Formula, Space group, Case, Functional, Remark, 3D migration barrier [eV], "Highest transition-state energy among the impurity hops, referenced to the ground-state impurity–vacancy complex [eV]"
Re, "P63/mmc, no. 194", "vacancy-mediated migration of calcium, on the Re sublattice, in a pair with one Re vacancy", PBEsol on r²SCAN geometries, not checked against measurements, 1.95, 0.01
ScAl, "Pm-3m, no. 221", "vacancy-mediated migration of yttrium, starting from Y_Al + V_Al, lowest-energy pair with Y moved to the Sc site", r2SCAN meta-GGA, "not checked against measurements; the whole cell distorts, so it may depend on the cell's size; an upper bound; activation energies built on it missed their lab check", 3.18, 1.93